formula & space group & case & functional & volume per atom [Å³/atom] \\
\hline
Zn$_{5}$HgO$_{6}$ & C2/m, monoclinic & - & r2SCAN meta-GGA & 11 \\
ordered Ta$_{0.125}$Nb$_{0.875}$ & P4/mmm, tetragonal & - & r2SCAN meta-GGA & 18 \\
Ga$_{4}$NP$_{2}$As & Pm, monoclinic & - & r2SCAN+rVV10 & 18 \\
ordered Mg$_{0.75}$Zn$_{0.25}$Se & Cm, monoclinic & - & r2SCAN meta-GGA & 25 \\
Sc$_{3}$IrRuTl & I4/mmm, tetragonal & - & HISS & 18 \\
ordered Zr$_{0.5}$Ti$_{0.5}$PdCuIn & P-4m2, tetragonal & - & SevenNet-0 (machine-learned potential) & 17 \\
Sr5MgN2Sb2 & I4/mmm & - & HSE06 hybrid DFT & 26 \\
Ba$_{4}$Zr$_{3}$PbO$_{12}$ & Im-3m, cubic & -0.8% uniaxial strain parallel to [111] & r2SCAN+rVV10 & 15 \\